Computed values

crystal  space group  system  theory  remark  isotropic ¹⁹⁵Pt hyperfine coupling constant A_iso [MHz]
zinc-blende GaAs  F-43m  Pt on Ga's site, charge -2, spin 1/2, about Cs symmetry, nucleus: Pt with 4 As at 2.41 to 2.42 Å, part of the defect and with the most spin  r2SCAN on HSE06 geometries  transition-metal guests' couplings missed their lab check; much of the isotropic part may be the PAW potential's error; the orbital term is left out, and may be large; in a test radical the isotropic part was over 25% off the all-electron value  -4.44